Calculated properties

r2SCAN+rVV10 predicts that the reaction H(g) → H(surface) on H adsorbed on clean Au(100), coverage 0.7 nm⁻² (A = 1.34 nm² per surface cell) (remark: this method missed its lab check) has a mean energy change of the reaction on going from zero to this coverage of -2.32 eV.
rev-vdW-DF2//r2SCAN+rVV10 predicts that the reaction 1/2 H2(g) → H(surface) on 4H polytype SiC(11-20), adsorbed H coverage 1.9 nm⁻² on the initially clean surface (A = 1.07 nm² per surface cell) (remark: r2SCAN+rVV10 missed its lab check on metals) has a mean energy change of the reaction on going from zero to this coverage of -1.20 eV.
RPBE//r2SCAN+rVV10 gives the reaction 1/2 Cl2(g) → Cl(surface) on Cl adsorbed on clean ZrN(100), coverage 7.2 nm⁻² (A = 0.84 nm² per surface cell) (remark: not checked against measurements) a mean energy change of the reaction on going from zero to this coverage of -2.36 eV and an average reaction energy from 4.8 per nm² to this coverage of -1.76 eV.
r2SCAN+rVV10 gives the reaction 1/2 Br2(g) → Br(surface) on restructured C54 TiSi2(001) with 0.6 Br nm⁻² adsorbed on the initially bare surface (A = 1.57 nm² per surface cell) (remark: not checked against measurements; a rebuilt layer, which a real surface needn't reach) a mean energy change of the reaction on going from zero to this coverage of -2.56 eV.
HSE06//r2SCAN+rVV10 predicts that the reaction H2O(g) → O(surface) + H2(g) on Ge(110), with one H on each top Ge atom, after adsorbing 1.5 O per nm² (1.36 nm² cell) (remark: r2SCAN+rVV10 missed its lab check on metals) has a mean energy change of the reaction on going from zero to this coverage of 0.07 eV.
r2SCAN+rVV10 predicts that the reaction H(g) → H(surface) on H adsorbed on clean GaN(10-10), coverage 6.1 nm⁻² (A = 0.99 nm² per surface cell) (remark: not checked against measurements) has a mean energy change of the reaction on going from zero to this coverage of -3.31 eV.
RPBE//r2SCAN+rVV10 predicts that the reaction NH3(g) → N(surface) + 3/2 H2(g) on N adsorbed on clean Rh(100), coverage 7.0 nm⁻² (A = 1.15 nm² per surface cell) (remark: r2SCAN+rVV10 missed its lab check; r2SCAN+rVV10's magnetism here may be an artefact) has a mean energy change of the reaction on going from zero to this coverage of 0.73 eV.
r2SCAN+rVV10 predicts that the reaction HCl(g) → Cl(surface) + 1/2 H2(g) on Cl adsorbed on clean Pd(100), coverage 9.9 nm⁻² (A = 1.21 nm² per surface cell) (remark: this method missed its lab check; its electronic state is in doubt; r2SCAN+rVV10's magnetism here may be an artefact) has a mean energy change of the reaction on going from zero to this coverage of -0.71 eV.
RPBE//r2SCAN+rVV10 gives the reaction NH2(surface) + 1/2 Cl2(g) → Cl(surface) + 1/2 N2(g) + H2(g) on β-phase Si3N4(10-10) with 4.5 nm⁻² NH2 and 4.5 nm⁻² NH, with 3.0 nm⁻² NH2 exchanged for Cl (A = 1.32 nm² per surface cell) (remark: not checked against measurements) a mean energy change of the reaction on going from zero to this coverage of -0.34 eV.
HSE06//r2SCAN+rVV10 predicts that the reaction O(surface) + F2(g) → 2 F(surface) + 1/2 O2(g) on fluorinated anatase TiO2(101) slab with 5.2 terminal F nm⁻² and 5.2 bridging F nm⁻², in which 3.4 O nm⁻² have been exchanged, each for 2 F (A = 1.16 nm² per surface cell) (remark: not checked against measurements; a rebuilt layer, which a real surface needn't reach) has a mean energy change of the reaction on going from zero to this coverage of -3.91 eV.
RPBE//r2SCAN+rVV10 gives the reaction HBr(g) → HBr(surface, split or whole) on α-MoO3(010) following HBr adsorption on the bare surface to θ = 3.1 nm⁻² (A = 1.29 nm² per surface cell) (remark: not checked against measurements; a rebuilt layer, which a real surface needn't reach; the slab may be too thin) a mean energy change of the reaction on going from zero to this coverage of -0.06 eV and an average reaction energy from 1.5 per nm² to this coverage of -0.25 eV.
r2SCAN+rVV10 gives the reaction HBr(g) → HBr(surface, split or whole) on initially clean amorphous Al2O3 after adsorption of 0.9 HBr/nm² (A = 1.11 nm² per surface cell) (remark: not checked against measurements; a rebuilt layer, which a real surface needn't reach; one patch of a glass that a learned potential made) a mean energy change of the reaction on going from zero to this coverage of -2.59 eV.
HSE06//r2SCAN+rVV10 gives the reaction HCl(g) → HCl(surface, split or whole) on SrO-ended tetragonal SrTiO3(001) after HCl adsorption at 5.0 per nm² on the bare surface (A = 1.21 nm² per surface cell) (remark: not checked against measurements; a rebuilt layer, which a real surface needn't reach) a mean energy change of the reaction on going from zero to this coverage of -2.06 eV and an average reaction energy from 2.5 per nm² to this coverage of -1.80 eV.
RPBE//r2SCAN+rVV10 gives the reaction Br(g) → Br(surface) on Br adsorbed on clean Nb(110), coverage 3.3 nm⁻² (A = 0.92 nm² per surface cell) (remark: r2SCAN+rVV10 missed its lab check) a mean energy change of the reaction on going from zero to this coverage of -3.87 eV.
RPBE//r2SCAN+rVV10 gives the reaction 1/2 Cl2(g) → Cl(surface) on Cl/Si(111), coverage 5.2 Cl nm⁻², adsorbed on the clean 2×2 adatom/rest-atom reconstruction (A = 1.53 nm² per surface cell) (remark: r2SCAN+rVV10 missed its lab check on metals; a rebuilt layer, which a real surface needn't reach) a mean energy change of the reaction on going from zero to this coverage of -2.26 eV and an average reaction energy from 3.9 per nm² to this coverage of -1.90 eV.
RPBE//r2SCAN+rVV10 gives the reaction O(surface) + F2(g) → 2 F(surface) + 1/2 O2(g) on initially bare rutile-phase GeO2(110) with O replaced by F (2 F per O) at an areal density of 8.4 O nm⁻² (A = 1.07 nm² per surface cell) (remark: not checked against measurements; sensitive to the slab's thickness) a mean energy change of the reaction on going from zero to this coverage of -3.60 eV.
rev-vdW-DF2//r2SCAN+rVV10 gives the reaction HF(g) → HF(surface, split or whole) on surface-fluorinated bixbyite Y2O3(111) (3.1 × 10¹⁴ bridging F/cm²) after HF uptake of 4.1 × 10¹⁴ cm⁻² (A = 1.94 nm² per surface cell) (remark: not checked against measurements; a rebuilt layer, which a real surface needn't reach) a mean energy change of the reaction on going from zero to this coverage of -2.09 eV and an average reaction energy from 3.1 per nm² to this coverage of -1.85 eV.